Calculated properties

vacancy-ordered double perovskite Cs2PdBr6 (Fm-3m) / r2SCAN / electric field gradient Vzz at the Br site: 56.70 10²¹ V/m² / EFG asymmetry parameter η at Br: 0.00 / ν_NQR(⁷⁹Br): 211.6 MHz / ⁷⁹Br nuclear quadrupole coupling constant: 423.2 MHz